hexagonal W5MoN6 (space group P-6m2) | DFT (PBEsol) | density of states within about 0.4 eV of the Fermi level 0.517 states/eV per atom | shear modulus (Hill average) 176.5 GPa | Young's modulus (Hill average) 461.1 GPa | elastic constant C11 675.7 GPa | elastic constant C12 202.2 GPa | elastic constant C13 272.4 GPa
monoclinic Ag10InSn (space group C2/m), -3% biaxial strain in the (001) plane | DFT (r2SCAN) (remark: doubtful) | density of states within about 0.4 eV of the Fermi level 0.297 states/eV per atom | energy relative to the unstrained cell 6.000 meV/atom
B20 PtAl (space group P213) | DFT-LDA | density of states within about 0.4 eV of the Fermi level 0.237 states/eV per atom
monoclinic Hf4Ta2Nb2Si3Ge (space group C2) | hybrid DFT (HSE06) | density of states within about 0.4 eV of the Fermi level 0.361 states/eV per atom | energy of mixing from Hf2TaNbGe2 and Hf2TaNbSi2 in the Immm structure -0.182 meV/atom
monoclinic YFeSi2 (space group C2/m) | r²SCAN+rVV10 | density of states within about 0.4 eV of the Fermi level 0.641 states/eV per atom
monoclinic Sr2Pd2Au2SiGe3 (space group C2) | GAM | density of states within about 0.4 eV of the Fermi level 0.445 states/eV per atom | energy of mixing from SrPdAuSi2 and SrPdAuGe2 in the I-4m2 structure -0.861 meV/atom
Hf4Ge4SeS3 (space group I4mm) | DFT (PBEsol) (remark: doubtful) | density of states within about 0.4 eV of the Fermi level 0.125 states/eV per atom
Al2HfN2 (space group C2/m) | r²SCAN+D3(BJ) | density of states within about 0.4 eV of the Fermi level 0.280 states/eV per atom